First-principles data

AgYSrSTe2 (space group Cmcm, orthorhombic), neutral Y monovacancy (V_{Y}), 36-atom cell / GGA-PBEsol (remark: doubtful: the cell, or its vacuum, may be too small for this result) / net spin moment of the cell: 0.438 μB / largest spin moment on one atom: 0.032 μB
2H-AlCuO2, substitutional As on the O site (As_{O}), 1 in 16 / r²SCAN / net spin moment of the cell: 1 μB / largest spin moment on one atom: 0.205 μB